amorphous In-Ga-Zn-O (In:Ga:Zn = 2:1:1), In atom (neighbours O at 2.10, 2.12, 2.28, 2.32 and 2.34 Å; H at 1.82 Å; nearest metal In at 3.15 Å; 1.81 Å from the defect) at an O vacancy holding one H (charge -1; as H on metal; the missing O was bonded to 3 In and 1 Ga; nearest metals In at 1.8 Å, In at 2.4 Å, Ga at 2.6 Å, In at 3.5 Å and In at 3.6 Å) by r2SCAN ΔSCF (remark: not checked against measurements; a learned potential made the glass; it may ionize in a larger cell; metals trap two of the electrons, and in HSE06 such forms are almost never as stable as charge +1; includes a lasting rearrangement of the glass; without the cell's charged background, about 0.2 eV higher per unit of positive charge) → In 3d core-level shift (CLS) from the mean In binding energy in the pristine film -0.32 eV
O vacancy with added F near the interface of Al2O3 on GaN(0001), a-Al2O3/GaN(0001) Ga-face, interface 1, 0.8 Å into the a-Al2O3 by DFT-HSE06 (remark: one site in one model; not checked against measurements) → binding energy (positive if bound) relative to interstitial F 5.2 Å into the amorphous Al2O3 (Fermi level at the CBM of GaN) -0.20 eV
amorphous In-Ga-Zn oxide (In:Ga:Zn = 1:1:4), O atom (neighbours Ga at 1.89 Å (which has 4 O), Zn at 1.96 Å (4 O), Zn at 2.04 Å (4 O), Zn at 2.09 Å (5 O); 2.46 Å from the defect) at an O vacancy (charge +2; the missing O was bonded to 1 In and 3 Zn; nearest metals Zn at 2.0 Å, Zn at 2.3 Å, In at 2.4 Å, Zn at 2.6 Å and Zn at 3.3 Å), 1 eV broadening, energy scale calibrated to ZnO's measured peak by r2SCAN with half a core hole (remark: such values missed their lab check; a learned potential made the glass) → oxygen K-edge XAS onset (0.25 Mb cross-section threshold) 532.23 eV, intensity-weighted mean energy of the O K-edge absorption (528–548 eV) 538.78 eV, photon energy of the 1st of 2 absorption maxima at the oxygen K edge 535.7 eV, position of the 2nd of 2 oxygen K-edge absorption peaks 543.0 eV
amorphous In-Ga-Zn-O (In:Ga:Zn = 4:1:1), In atom (bonded to 6 O; 3.97 Å from the defect) at interstitial H (charge -1; as a hydroxyl; nearest metals Ga at 2.5 Å, Zn at 2.7 Å, In at 2.7 Å, Zn at 3.1 Å and In at 3.2 Å) by HSE06 on r2SCAN geometries (remark: such values missed their lab check, which had only other elements; a learned potential made the glass; it may ionize in a larger cell; metals trap two of the electrons, and in HSE06 such forms are almost never as stable as charge +1) → ¹¹⁵In quadrupolar coupling constant C_Q -243 MHz